Within transition-state theory on optB88-vdW//r2SCAN+rVV10, aniline adsorbed on NH2-terminated α-cristobalite SiO2(101) (4.9 NH2/nm²) (A = 1.63 nm² per cell) (remark: not checked against measurements; the slab has a lower form; the surface is metastable, as it has a lower form) is found to have an Ea(molecular desorption, 250 °C) in the Arrhenius rate law of 0.71 eV, a common logarithm of k_des in s⁻¹ for the molecularly adsorbed species leaving intact at 150 °C of 8.5, a common logarithm of k_des in s⁻¹ for the molecularly adsorbed species leaving intact at 250 °C of 10.2, a common logarithm of k_des in s⁻¹ for the molecularly adsorbed species leaving intact at 350 °C of 11.2 and a common logarithm of k_des in s⁻¹ for the molecularly adsorbed species leaving intact at 450 °C of 12.0. CH3NH2* → CH3* + NH2* on W(110) was studied in harmonic transition-state theory on RPBE//rev-vdW-DF2 (remark: only an estimate, as no saddle converged), where its log10 of the forward rate constant in s⁻¹ at 200 °C equals -1.6, its log10 of the forward rate constant in s⁻¹ at 300 °C equals 0.7, its log10 of the forward rate constant in s⁻¹ at 400 °C equals 2.4, its base-10 logarithm of the per-site reverse rate constant in s⁻¹ at 300 °C and unit coverages equals -8.3 and its log10 of the reactive sticking coefficient at 300 °C equals -9.8. the palladium phosphide Pd15P2 [R-3, No. 148] (crystal structure from r2SCAN) was studied in r2SCAN + SOC, where its ⟨vF⟩ equals 4.14 ×10⁵ m/s. tetragonal P42/nmc HfO2 with Er substituting 12.5% of the cation sites and charge-compensating vacancies on 3.12% of the O sites (fully relaxed Hf28Er4O62 supercell, one special quasi-random structure) was studied in r2SCAN+rVV10 (remark: not checked against measurements; the tetragonal cell is distorted, and is tetragonal only on average; 4f levels left out), where its calculated band-gap energy (counting any defect levels) equals 4.88 eV.